Calculated properties

Compound	Space group	Theory	Result
Cs3BiSb2O6	P-3m1, No. 164	r²SCAN	mean Bader charge on cesium atoms 0.83 e; mean Bader charge on bismuth atoms 2.05 e; mean Bader charge on antimony atoms 1.70 e; mean Bader charge on oxygen atoms -1.32 e
NiPt12In3	P4/mmm, No. 123	r²SCAN	mean Bader charge on nickel atoms 0.62 e; mean Bader charge on platinum atoms -0.34 e; mean Bader charge on indium atoms 1.15 e
TaV2Se6	C2/m	r²SCAN+rVV10	mean Bader charge on tantalum atoms 1.85 e; mean Bader charge on vanadium atoms 1.39 e; mean Bader charge on selenium atoms -0.77 e
SrTeS3	P212121, No. 19	r²SCAN+rVV10	mean Bader charge on strontium atoms 1.57 e; mean Bader charge on tellurium atoms 1.22 e; mean Bader charge on sulfur atoms -0.93 e
C26H26N2S4	P1, No. 1	r²SCAN+rVV10	mean Bader charge on carbon atoms 0.01 e; mean Bader charge on hydrogen atoms 0.03 e; mean Bader charge on nitrogen atoms -1.04 e; mean Bader charge on sulfur atoms 0.22 e
C18H9N5	P-1, No. 2	r²SCAN+rVV10	mean Bader charge on carbon atoms 0.26 e; mean Bader charge on hydrogen atoms 0.19 e; mean Bader charge on nitrogen atoms -1.27 e
Ga7Sn	I4/mmm, No. 139	r²SCAN	mean Bader charge on gallium atoms -0.01 e; mean Bader charge on tin atoms 0.07 e
C2H12ClNNa2O8P2	P21/m, No. 11	r²SCAN+rVV10	mean Bader charge on chlorine atoms -0.82 e
C22H16O	P-1, No. 2	r²SCAN+rVV10	mean Bader charge on carbon atoms 0.01 e; mean Bader charge on hydrogen atoms 0.06 e; mean Bader charge on oxygen atoms -1.19 e
BaV2SiO8	P-3, No. 147	r²SCAN	mean Bader charge on barium atoms 1.69 e; mean Bader charge on vanadium atoms 2.28 e; mean Bader charge on silicon atoms 3.36 e; mean Bader charge on oxygen atoms -1.20 e
Sr2CuFeO6	P4/mmm	r²SCAN+U	mean Bader charge on strontium atoms 1.64 e; mean Bader charge on copper atoms 1.39 e; mean Bader charge on iron atoms 1.96 e; mean Bader charge on oxygen atoms -1.10 e
Ba6Sb2N	Cmce, No. 64	r²SCAN+rVV10	mean Bader charge on barium atoms 1.05 e; mean Bader charge on antimony atoms -1.96 e; mean Bader charge on nitrogen atoms -1.84 e
Ca3Co2O7	Cmc21	r²SCAN+U	mean Bader charge on calcium atoms 1.59 e; mean Bader charge on cobalt atoms 1.67 e; mean Bader charge on oxygen atoms -1.16 e
ErPt	Pnma, No. 62	r²SCAN	mean Bader charge on erbium atoms 1.65 e; mean Bader charge on platinum atoms -1.65 e
C5H9N9O2S	P-1	r²SCAN+rVV10	mean Bader charge on carbon atoms 0.49 e; mean Bader charge on hydrogen atoms 0.27 e; mean Bader charge on oxygen atoms -1.04 e; mean Bader charge on nitrogen atoms -0.44 e; mean Bader charge on sulfur atoms 1.22 e
Tl2Zn2Si8O19	C2	r²SCAN	mean Bader charge on thallium atoms 0.83 e; mean Bader charge on zinc atoms 1.36 e; mean Bader charge on silicon atoms 3.35 e; mean Bader charge on oxygen atoms -1.64 e